DFT results

Q: What does PBEsol give for the sodium gallium iodide Na₂GaI₃ [Immm] (remark: doubtful)?
A: The mean electron mass is 0.32 m_e.

Q: What does r²SCAN give for F₂LaLuS₂ [C2/m]?
A: The mean electron mass is 0.47 m_e.

Task: estimate the r²SCAN result for the barium palladium oxide BaPdO₃ [C2/m] (remark: doubtful).
Answer: mean electron mass 1.16 m_e

Task: estimate the PBEsol+D3 result for H₃LiOS [C2/m].
Answer: mean electron mass 0.45 m_e

Q: What does PBEsol give for the lead zinc selenide Pb₅ZnSe₆ [C2/m] (remark: doubtful)?
A: The mean electron mass is 0.16 m_e.

Task: estimate the r²SCAN result for AsBrCaMg [P4/nmm].
Answer: mean electron mass 0.40 m_e

Q: What does r²SCAN+rVV10 give for ordered LiIn₀.₅Ga₀.₅SeTe [C2]?
A: The mean electron mass is 0.26 m_e.

Q: What does rev-vdW-DF2 give for BiAsOS2 [Ima2]?
A: The mean electron mass is 0.31 m_e.

Q: What does WC give for chalcopyrite GeN₂Zn?
A: The mean electron mass is 0.17 m_e.

Task: estimate the WC result for FO₄Rb₃Se [P4̄3m].
Answer: mean electron mass 0.61 m_e

Task: estimate the PBEsol result for BaAg2SiSe2S2 [Fmm2].
Answer: mean electron mass 0.18 m_e

Task: estimate the r²SCAN+SOC result for ordered PtI₀.₇₅Br₁.₂₅ [P1].
Answer: mean electron mass 0.96 m_e

Task: estimate the r²SCAN result for OSZn₂ [I4̄2d].
Answer: mean electron mass 0.18 m_e

Q: What does OFR2 give for Mg₂PbS₂Se [Cmc2₁]?
A: The mean electron mass is 0.49 m_e.

Q: What does r²SCAN give for AgCuPbSiTe₄ [I4̄]?
A: The mean electron mass is 0.94 m_e.

Task: estimate the HISS+SOC result for ordered Hg₀.₅Mg₀.₅S₀.₇₅Se₀.₂₅ [Pmm2].
Answer: mean electron mass 0.19 m_e